Calculated properties

trigonal Cd₆S₅Se (space group P3̄m1, #164)
functional: GGA-PBEsol
formation enthalpy: -0.5 eV/atom

cubic GaCr₄Se₈ (space group F4̄3m, #216)
functional: GGA-PBEsol
formation enthalpy: -0.5 eV/atom

rhombohedral Au₅Sb (space group R32, #155)
functional: GGA-PBE
formation enthalpy: 0.0 eV/atom

MoWNbS₆, two-dimensional structure
functional: GGA-PBEsol
remark: doubtful: it includes the strain energy of another functional's geometry
formation enthalpy: -1.0 eV/atom

TiMoN2 (space group P-3m1)
functional: GGA-PBEsol
remark: doubtful: it includes the strain energy of another functional's geometry
formation enthalpy: -1.1 eV/atom

rhombohedral Al₂Ga₃PAs₄ (space group R3m, #160)
functional: PBE+D3(BJ)
formation enthalpy: -0.4 eV/atom

trigonal Pb₂SbNbTe₆ (space group P3̄m1, #164)
functional: GGA-PBE
remark: doubtful: it includes the strain energy of another functional's geometry
formation enthalpy: 0.0 eV/atom

tetragonal Al₈V₄Dy (space group I4/mmm, #139)
functional: GGA-PBE
formation enthalpy: -0.3 eV/atom